First-principles data

[PW91] GeHgI4, sheet (remark: doubtful: it includes the strain energy of another functional's geometry): formation energy = -0.40 eV/atom
[PET-OMAD-S (machine-learned potential)] Bi2GeTe4, sheet: formation energy = -0.17 eV/atom